| Formula | Symmetry | Theory | Remark | ΔE_mix vs. I-4 Na2CdGeSe4 and I-4 Ag2CdGeSe4 [meV atom⁻¹] |
|---|---|---|---|---|
| NaAgCdGeSe4 | I-4, tetragonal | LDA | doubtful: it includes the strain energy of another functional's geometry | -5.804 |